- CN* dissociation to C* and N* on the Al/Ir termination of IrAl(110): r2SCAN+rVV10//rev-vdW-DF2 (remark: the same calculation in rev-vdW-DF2 missed its lab check) E_a from the adsorbed reactant 2.61 eV
- otherwise Cl-covered Ge(001) with a (2×1) reconstruction, reaction AsH3(g) → AsH2* + H* (dissociative adsorption) at the two atoms of one dimer (bare Ge and bare Ge), 2.56 nm² slab cell: r2SCAN+rVV10 d(As–Ge) at the TS (bond formed) 2.45 Å, d(H–Ge) at the TS (bond formed) 1.97 Å, transition-state interatomic distance of the As–H bond broken in the reaction 1.72 Å, lower bound on ν‡ (imaginary mode, absolute value) 868 cm-1
- pristine am-Al2O3 surface, Cl atom (bonded to Al of the surface) of reacted TiCl4 (split into Cl3Ti (on Al and O) and Cl (on Al)), at a coverage of 0.90/nm²: r2SCAN ΔSCF on r2SCAN+rVV10 geometries (remark: not checked against measurements; one small patch, and a learned potential made the glass; other products may be lower) Cl 2p3/2 BE shift (reference: Cl attached to Ti in TiCl4 vapor) -1.78 eV, initial-state contribution to the Cl 2p3/2 core-level shift relative to Cl bonded to Ti in gas-phase TiCl4 -1.23 eV, final-state contribution to the Cl 2p3/2 core-level shift relative to Cl bonded to Ti in gas-phase TiCl4 -0.55 eV
- gaseous MnO2⁺, triplet, cation of: manganese dioxide: ωB97M-V//ωB97X-D3(BJ) (remark: the singlet is spin-contaminated, so the true gap is probably about twice this; a ground state's spin is unsure) singlet energy relative to the triplet (without ZPE) 0.36 eV
- the gas-phase reaction TaCl3(OH)2 → TaCl3(OH) + OH: PBE0-D3(BJ) (remark: not checked against measurements) bond dissociation enthalpy (BDE) at 298 K 425.6 kJ/mol, reaction entropy ΔS_r (298 K, 1 bar) 166 J/(mol K)
- Al(C2H5)Cp adsorbed on Al-terminated γ-TiAl(110): rev-vdW-DF2 (remark: some starts fell apart, so it may be short-lived) Bader charge on the adsorbate (net) -0.59 e, adsorption-induced work function change at a coverage of one adsorbate per 1.37 nm² -0.40 eV, highest harmonic wavenumber of the adsorbate 3139 cm-1
- melt-quenched amorphous InGaZnO4 (quench rate 270 K/ps), In atom (bonded to 6 O; 3.22 Å from the defect) at interstitial H (charge -1; as a hydroxyl; nearest metals Ga at 2.4 Å, In at 2.6 Å, In at 2.6 Å, Zn at 3.0 Å and Ga at 3.2 Å): r²SCAN (remark: not checked against measurements; a learned potential made the glass; it may ionize in a larger cell; metals trap two of the electrons, and in HSE06 such forms are almost never as stable as charge +1; includes a lasting rearrangement of the glass; without the cell's charged background, about 0.2 eV higher per unit of positive charge; with the core hole its sign may differ) initial-state contribution to the In 1s binding energy shift from the average over In atoms in the defect-free film -0.18 eV, defect-induced initial-state shift in the In 1s binding energy of the same atom 0.08 eV
- gas-phase reaction Si5H12 + HF → Si(SiH3)3F + SiH4: transition-state theory on CCSD(T)//PBE0-D3(BJ) (remark: not checked against measurements; the barrier from the reactants' complex may be much higher) log10 k_eff (s⁻¹) per molecule at 100 Pa co-reactant pressure and 200 °C -16.3, log10 k_eff (s⁻¹) per molecule at 100 Pa co-reactant pressure and 300 °C -12.7, log10 k_eff (s⁻¹) per molecule at 100 Pa co-reactant pressure and 400 °C -10.1